DFT results

DFT (PBE) run on Ni₂TeCS₂ (No. 4) finished: a = 5.351 Å, unit-cell parameter b = 5.941 Å, lattice constant c = 6.015 Å, ρ = 5.594 g/cc, average nearest-neighbor distance ⟨dNN⟩ = 2.025 Å, interaxial angle β in the conventional cell = 94.42 deg